RPBE//rev-vdW-DF2 gives the Ru(C2H5)F4* + H* → RuF4* + C2H6* step on the (110) surface of RuAl with mixed Al/Ru termination (remark: only an estimate, as no saddle converged) an activation barrier with respect to the separately adsorbed reactants of 1.98 eV.

optB88-vdW//rev-vdW-DF2 gives SiH2I adsorbed on Si-terminated CoSi2(111) precovered with 2.7 Me-amd per nm² (1.49 nm² cell, Me-amd: N,N'-dimethylacetamidinate) (remark: the same calculation in rev-vdW-DF2 missed its lab check on clean surfaces; an adsorbed state may be short-lived; the layer has a lower arrangement that the search missed; the clean surface's cell may differ in width) an adsorption energy penalty vs. the clean surface (positive = weaker binding) of -0.34 eV.

ωB97M-V//ωB97X-D3(BJ) predicts that the gas-phase dissociative electron attachment e⁻ + Pd(MeCp)(allyl) → Pd(allyl)⁻ (rearranged) + MeCp (remark: not checked against measurements) has an Eth (thermochemical, 0 K) of 2.18 eV.

HISS predicts that a Na-for-Ga substitution (NaGa) in beta-Ga2O3 [C2/m, #12] (6-fold O-coordinated Ga site, mean distance 2.00 Å, total magnetic moment 1 μB for q = -1 and 0 μB for q = -2) (remark: the host also self-traps holes; such barriers missed their lab check, and real ones can be far lower) has an Eb (Marcus), hole capture, q = -2 of 0.08 eV.

HSE06 predicts that a H interstitial next to an O interstitial (H_i–O_i) in monoclinic HfO2 [P21/c, #14] (N↑ − N↓ equivalent to 1 μB at q = +2 and 0 μB at q = +1, higher-lying local minimum at q = +1) (remark: the pair isn't bound at some charges; one charge is only metastable; the host also self-traps holes; such energies were too low in their lab check) has a vertical optical transition energy for hole ionization at q = +2 of 2.51 eV.

ωB97X-D3(BJ) gives the reactant complex of the gas-phase protolysis RuF5 + (CH3)3CNH2 → Ru((CH3)3CNH)F4 + HF (quartet) a ΔS(298 K, 1 bar) relative to separated reactants of -185.8 J/(mol K), a Hirshfeld fragment charge (first reactant) of -0.33 e and a sum of atomic spin populations over the first reactant of 3.00.

ωB97M-V//ωB97X-D3(BJ) predicts that the gas-phase dissociative ionization e⁻ + RuH(iPr-amd)(CO)2 → RuH(iPr-amd)(CO) + CO⁺ + 2 e⁻ (iPr-amd: N,N'-diisopropylacetamidinato) (remark: not checked against measurements) has an Eth (thermochemical, 0 K) of 16.29 eV.

RPBE//rev-vdW-DF2 gives the reaction CH2* → CH* + H* on Si-terminated MnP-type RhSi(011) (axes b < a < c) precovered with 12.6 Si per nm² (1.58 nm² cell) (remark: not checked against measurements; the search may have missed a lower arrangement of the layer) an energy of reaction with all species adsorbed separately of -0.32 eV.

RPBE//r²SCAN+rVV10 gives the removal of one surface atom as GeF2(g) on Ge(100)-(2×1), with one H on each dimer atom, after replacing 1.6 H per nm² by F (1.28 nm² cell) (remark: not checked against measurements; an upper bound) an energy of removal at the most favourable site found, using surface ligands where any are needed of 2.76 eV.

ωB97X-D3(BJ) predicts that the transition state of the gas-phase abstraction Ru(MeCp)2 + NH2 → Ru(cyclo[C(CH2)CHCHCHCH])(MeCp) + NH3 (doublet path) has a magnitude of ν_imag of 1833 cm-1, a Hirshfeld fragment charge (first reactant) of 0.06 e and a sum of atomic spin populations over the first reactant of 0.47.

rev-vdW-DF2 predicts that Si-terminated NbSi2(10-12) with subsurface interstitial O (O adlayer at 9.8 at./nm² (10 at./cell), most weakly held atom buried at its energetically preferred site 2.15–4.3 Å down, rest of the layer still on the surface) (remark: the layer reconstructs the surface, and other reconstructions may be lower) has a height of O relative to the top atomic plane of the clean surface of -3.36 Å, a closest oxygen–silicon contact distance of 1.73 Å, a closest oxygen–niobium contact distance of 2.29 Å, a distance between O and its nearest O neighbour in the adsorbed layer of 4.22 Å and a Bader charge of the oxygen atom of -1.66 e.

transition-state theory with Eckart tunneling on r²SCAN-D4//ωB97X-D3(BJ) predicts that the gas-phase protolysis WH2Cp2 + HBr → WHCp2Br + H2 (remark: the same calculation in ωB97M-V missed its lab check on rates) has a log₁₀[k∞(100 °C)/(cm³ molec⁻¹ s⁻¹)] of -25.4, a log₁₀[k∞(200 °C)/(cm³ molec⁻¹ s⁻¹)] of -22.7, a log₁₀[k∞(300 °C)/(cm³ molec⁻¹ s⁻¹)] of -20.9 and a log₁₀[k∞(400 °C)/(cm³ molec⁻¹ s⁻¹)] of -19.7.

RPBE//r²SCAN+rVV10 gives the ligand transfer F* + TaCl5 → Cl* + TaFCl4, which hands Cl to a top Al atom (originally bonded to 3 O and 3 F) on fluorine-passivated α-Al2O3(0001) with 15.3 fluorine atoms per nm² (simulation cell with a 1.37 nm² cross-section parallel to the surface) (remark: r2SCAN+rVV10 missed its lab check on barriers; a lower path may exist; a surface atom is also pulled from its site) an intrinsic barrier from the adsorbed state of 2.17 eV, an ETS − E_separated reactants of 2.54 eV and a reverse barrier from an intermediate of 0.50 eV.

HSE06 gives a Sc-for-Al substitution (ScAl) in ordered In0.25Al0.75P [P-43m, #215] (alloy with ordered site occupancies) a sole stable charge state of 0.00 e.

binary-encounter-Bethe (BEB) theory on Hartree-Fock orbitals with an ωB97M-V threshold gives gaseous GaMe(NMe3) (name: methyl(trimethylamine)gallium) (remark: this method missed its lab check) a peak electron-impact total ionization cross section (TICS) of 17.2 Å².

optB88-vdW//rev-vdW-DF2 predicts that the reaction Mo((CH3)3CN)2Cl2* → Mo(CH3C(CH2)(CH3)N)((CH3)3CN)Cl2* + H* on Mo(110) precovered with 2.3 (CH3)3CN per nm² (1.75 nm² cell) (remark: the same calculation in rev-vdW-DF2 missed its lab check on clean surfaces' barriers) has an Ea,app (from the gas-phase reactant) of -2.81 eV and a ΔΔE_TS (covered − clean, each vs. gas phase) of 1.92 eV.

rev-vdW-DF2 gives the band of the C-H stretch of CH bonded to two C and two Ta (4 modes per cell) at the reacting site after the step RuCp2 → Ru(C5H5)* + C5H5* on bare Ta(110) surface (cell covering 1.2 square nanometres) (remark: such values missed their lab check in r2SCAN+rVV10; the product may have lower forms) an intensity-weighted centroid of the harmonic frequencies of 2984 cm-1.

optB88-vdW//rev-vdW-DF2 predicts that Rh(Me-amd)(CO)2 adsorbed on Rh(111) precovered with 1.9 Me-amd per nm² (1.57 nm² cell, Me-amd: N,N'-dimethylacetamidinate) (remark: the same calculation in rev-vdW-DF2 missed its lab check on clean surfaces) has a ΔE_ads (negative for stable adsorption) of -3.43 eV.

PBEsol on rescaled r²SCAN geometries predicts that P trapped at a vacancy of N in MoN [Pnma, #62] (P adjacent to 6 Mo and 6 N, including the cost of creating the vacancy, PH3 as P source with H2 as by-product, elemental reservoir for the removed N) (remark: not checked against measurements; the defect's cell may have distorted, which slightly raises its energy) has a solution energy E_sol excluding zero-point energy of 2.55 eV and an E_sol incl. r2SCAN ZPE of 2.40 eV.

B3LYP-D4/C-PCM predicts that transition state 2 in the aqueous-phase scission of the Ge-Ge bond of Ge(GeH3)(OH)2-GeH3, a cluster model of Ge, by the HF2⁻ anion (4 further explicit waters, etchant at 1 mol/L, associative path; at this point: Ge-Ge breaks and H transfer) has a Ge–Ge_LG distance (LG: leaving group) of 3.505 Å and a magnitude of the imaginary frequency ν‡ of 46 cm-1.

r2SCAN predicts that an In atom (bonded to 5 O and 1 H; to 5 O without the defect; 1.90 Å from the defect) at an O vacancy holding one H (charge -1; as H on metal; the missing O was bonded to 1 In, 1 Ga and 1 Zn; nearest metals Ga at 1.5 Å, In at 1.8 Å, Zn at 2.3 Å, In at 3.4 Å and Ga at 3.6 Å) in non-crystalline In–Ga–Zn oxide with [In]:[Ga]:[Zn] = 1:4:1 (remark: not checked against measurements; a learned potential made the glass; metals trap two of the electrons, and in HSE06 such forms are almost never as stable as charge +1; without the cell's charged background, about 0.2 eV higher per unit of positive charge; with the core hole its sign may differ) has an In 1s binding energy shift in the initial-state approximation, relative to the In mean in the pristine film of 0.07 eV and a defect-induced initial-state shift in the In 1s binding energy of the same atom of -0.10 eV.

r²SCAN+rVV10//rev-vdW-DF2 predicts that the reaction Ni(EtCp)2* → Ni(EtCp)* + (EtCp)* on Ni/Si-terminated NiSi(010) (axes b < a < c) (remark: this method puts whole depositions too far uphill) has an energy of reaction with all species adsorbed separately of -2.90 eV.

r2SCAN predicts that cleavage on the (011) plane of Cu3Sn [Pmmn, #59] (D0ₐ-type (b < c < a), symmetric Cu termination, cut across a 0.61 Å interplanar gap) has a tensile stress across the cleavage plane when rigidly opened by 0.15 Å of 9.05 GPa, a tensile stress across the cleavage plane when rigidly opened by 0.3 Å of 13.9 GPa, a tensile stress across the cleavage plane when rigidly opened by 0.45 Å of 16.4 GPa, a tensile stress across the cleavage plane when rigidly opened by 0.53 Å of 16.5 GPa, a tensile stress across the cleavage plane when rigidly opened by 0.6 Å of 16.5 GPa and a tensile stress across the cleavage plane when rigidly opened by 0.8 Å of 15.7 GPa.

r2SCAN predicts that a C-for-O substitution next to an O vacancy (CO–VO) in α-quartz SiO2 (spin state with total moment 1 μB for defect charge +1 and 2 μB for defect charge 0) (remark: the spin is unsure; a lower electronic state was found; the carrier changes its orbital on the way; other motions may carry the capture; one vibration describes it poorly; such barriers missed their lab check, and real ones can be far lower) has an electron capture barrier from Marcus theory (initial charge state +1) of 0.20 eV.

HSE06 predicts that S on O's site next to a vacancy of Zn in wurtzite ZnO [P63mc] (charge +1, spin 1/2, about C1 symmetry, nucleus: Zn with 3 O at 1.95 to 1.96 Å and 1 S at 2.42 Å, 2.42 Å from the atom with the most spin) (remark: the isotropic part lacks core polarization) has a ⁶⁷Zn principal hyperfine coupling constant (smallest in magnitude) of -6.85 MHz, a ⁶⁷Zn HFC tensor eigenvalue of intermediate magnitude of -9.18 MHz and a ⁶⁷Zn principal hyperfine coupling constant (largest in magnitude) of -9.53 MHz.

r²SCAN+rVV10 predicts that germanium-doped wurtzite ZnO (2.08% of the cation sites) with 2.08% compensating cation vacancies (fully relaxed, single Zn46GeO48 SQS, single domain) (remark: this method missed its lab check) has a piezoelectric coefficient d33 of 13.2 pm/V, a piezoelectric coefficient d31 of -6.6 pm/V, a piezoelectric coefficient d15 of -14.8 pm/V and a d33,f of a substrate-clamped film along the c axis of 6.33 pm/V.

LAK on r²SCAN geometries predicts that Pb-doped 4H-SiC (P6₃mc, 3.0×10²¹ cm⁻³, 6.25% of Si sites substituted) (periodic supercell, dopant charge state q = 0, h site next to 4 C, undoped r2SCAN cell parameters, site point group 3m, SOC not included) (remark: not checked against measurements; another form is close in energy, and other methods may prefer it) has a doping-induced shift of the lowest level of the split conduction band edge of -0.154 eV, a spectral weight carried by the lowest level arising from the conduction-band-edge splitting of 22 %, a shift with doping of the next-to-lowest level of the split conduction band minimum (CBM) of 0.082 eV, a spectral weight of the first excited sublevel of the split conduction band minimum (CBM) of 32 %, a doping-induced shift of the third-lowest sublevel of the split conduction band edge of 0.382 eV and a spectral weight of the third-lowest component of the split conduction band edge of 28 %.

HSE06 on r²SCAN geometries predicts that a Zn atom (bonded to 4 O; 3.97 Å from the defect) at interstitial H (charge -1; as H on metal; nearest metals Ga at 1.5 Å, Ga at 2.6 Å, Zn at 2.9 Å, Zn at 3.0 Å and Ga at 3.1 Å) in amorphous ternary oxide containing gallium and zinc in a mole ratio of 1 to 2 (remark: such values missed their lab check; a learned potential made the glass; usually not the lowest form at this charge; includes a lasting rearrangement of the glass) has a ⁶⁷Zn C_Q of 35.7 MHz.

CCSD(T)//ωB97X-D3(BJ) predicts that the gas-phase reaction of IrCl(CO)3 with SiH2Cl2 giving the oxidative-addition product IrH(SiHCl2)Cl(CO)3 (remark: the same calculation in ωB97M-V missed its lab check on activation energies; its basis overbinds saddles with such heavy atoms, so the barrier is probably too low) has an enthalpy of activation at 298 K (singlet pathway, from separated reactants) of 17.4 kJ/mol.

RPBE on r²SCAN+rVV10 geometries predicts that a shorted capacitor of polar (Pca21) Hf0.5Zr0.5O2 (001) between Ti-ended TiN(111) electrodes (8 cation planes thick, ordered alloy, rock-salt TiN strained to fit the film, abrupt single-domain model, polarization counted from cubic fluorite, with La in place of all the outermost cations and 1/2 O removed for each outermost cation at its top interface, polarized away from the top interface) (remark: the same calculation in HSE06 missed its lab check; the film became distorted at an interface) has an electron barrier Φe at the interface with negative bound polarization charge of 1.65 eV, an electron barrier height for polarization directed toward the interface of 0.27 eV, a hole barrier height for polarization directed away from the interface of 2.49 eV and a hole injection barrier at the electrode to which the polarization points of 3.86 eV.

rev-vdW-DF2//r²SCAN+rVV10 gives the etch step (*Si)2(*SiH)SiH + H(g) → (*Si)2SiH2 + *SiH (H• breaking the Si-Si dimer bond; doped with P; P in place of a subsurface Si, two bonds from the site) on dimerized Si(100)-(2×1) with one terminal Si-H bond per dimer atom (computational cell spanning 1.18 nm² in the surface plane) (remark: not checked against measurements; a state is metallic, and so sensitive to the k-mesh; for very heavy doping, and the dopant's effect is uncertain by about 0.1 eV) a relative energy of the product (separated reactants = 0) of -2.01 eV.

r²SCAN molecular dynamics gives the recoil ejection of H from the surface of monoclinic ZrO2(001) hydroxylated with 7.5 bridging OH/nm² (momentum imparted along the outward normal to the topmost atom, H, held to the surface by 1 H-O bond, 1.07 nm² surface cell at 0 K) (remark: not checked against measurements; a weaker kick sends it skimming sideways, and might free it in the end) a threshold energy for recoil ejection of 6.37 eV and a ratio of threshold recoil energy to frozen-atom removal energy of 1.24.